Computed values

r²SCAN on HSE06 geometries predicts that Ga on Al's site next to interstitial N in wurtzite AlN (P63mc) (charge +1, spin 1, about Cs symmetry, nucleus: Al with 4 N at 1.85 to 1.90 Å, 1.9 Å from the atom with the most spin) (remark: the isotropic part lacks core polarization) has an isotropic ²⁷Al HFCC of 22.0 MHz and an axial part b of the aluminum-27 hyperfine interaction (A∥ = A_iso + 2b) of 4.12 MHz.
r²SCAN on HSE06 geometries gives the Ca_{Al}–La_{Al} pair in α-Al2O3 (R-3c) (charge 0, spin 1/2, about C1 symmetry, nucleus: Al with 6 O at 1.86 to 1.99 Å, 1.86 Å from the atom with the most spin) (remark: the isotropic part lacks core polarization) an isotropic ²⁷Al HFCC of -10.8 MHz and an axial part b of the aluminum-27 hyperfine interaction (A∥ = A_iso + 2b) of 0.61 MHz.